the reaction Si2H6* → SiH3SiH2* + H* on Ru(0001) precovered with 2.5 acac per nm², 1.59 nm² cell, acac: acetylacetonate by rev-vdW-DF2 (remark: this method missed its lab check on clean surfaces' barriers; any barrier to entering the layer is left out) => transition-state level on the energy profile, with the gas-phase reactant as zero -4.20 eV